HSE06 gives Cs_i^{×} in CsYCdBr6 (cesium yttrium cadmium bromide) (space group P312, no. 149) (supercell size: 27 atoms, reference: pure elements) (remark: doubtful: it includes the strain energy of another functional's geometry) an energy of formation of -0.76 eV.

WC gives Pd_Au (next to 3 Au) in Ba2Au3Ge (barium gold germanide) (space group Pmm2, no. 25) (16.7% Pd doping) a density of states within about 0.4 eV of the Fermi energy of 0.522 states/eV per atom.

r2SCAN gives Au5Cu4 intermetallic (space group I4/mmm, no. 139) a cell volume per atom of 15.0 Å³/atom.

r2SCAN gives BaAuNiSn2 (space group P4/nmm) a cell volume per atom of 23.9 Å³/atom.

r2SCAN predicts that Sn_As (site 1 of 2) in In2Al2PAs3 (space group Amm2, no. 38) (1/12 substitution) has a calculated width of the largest electronic gap close to E_F of 0.379 eV and a calculated gap between the highest occupied and lowest unoccupied levels of 0.000 eV.

r2SCAN predicts that GdNbO4 (gadolinium niobium oxide) (space group P2/c, no. 13) has a cell volume per atom of 12.6 Å³/atom.

PBEsol gives Ti2NbSn intermetallic (space group Cmcm, no. 63) a density of states within about 0.2 eV of the Fermi energy of 0.905 states/eV per atom.

LDA gives Si_Al in Al6Ge5 (aluminum germanide) (space group R-3c, no. 167) (1/24 substitution) (remark: doubtful: it includes the strain energy of another functional's geometry) a ΔE_sub of 1.01 eV.

r2SCAN predicts that vanadium replacing tantalum in TaNb2Mo3 intermetallic (space group Cmm2, no. 35) (1/4 substitution) has a cell parameter a of 3.193 Å, a lattice parameter b of 4.584 Å, a lattice parameter c of 13.54 Å, a mean distance between the dopant and its 8 nearest neighbours of 2.751 Å and a per-atom volume change ΔV/V_0 of -1.123 %.

r2SCAN predicts that the (10-10) surface of Ca2HfIr3 intermetallic (space group P63/mmc, no. 194) (t_film = 9.8 Å) has an avg. NN distance r_NN of 2.730 Å, a slab thickness between the outermost nuclei of 8.588 Å and a minimum distance between any two atoms of 2.558 Å.

r2SCAN predicts that the (100) surface of CaCo2SiP (space group I4mm, no. 107) (t_film = 7.6 Å) has a surface energy of 1.74 J/m^2.

WC predicts that As_P (next to 2 Pd and 2 Si) in PdSi2P3 (space group Imm2, no. 44) (1/15 substitution) (remark: doubtful: it includes the strain energy of another functional's geometry) has a ΔE_sub of 0.42 eV.

r2SCAN+D3(BJ) predicts that a two-dimensional crystal of ScSeCl (space group Pmmn, no. 59) (3-layer-thick film) has a harmonic average of the effective mass of holes over crystal directions of 0.367 mₑ.

PBEsol predicts that ZrIrFe intermetallic (space group Imma, no. 74) has a cell volume per atom of 15.2 Å³/atom.

HSE06 predicts that the (001) surface of AgS2 (silver sulfide) (space group Pa-3, no. 205) (t_film = 6.1 Å) has a density of states within about 0.2 eV of the Fermi energy of 0.640 states/eV per atom.

PBEsol predicts that Hg2AlGa3Se4Te4 (space group C2, no. 5) has an E_form of -0.41 eV per atom.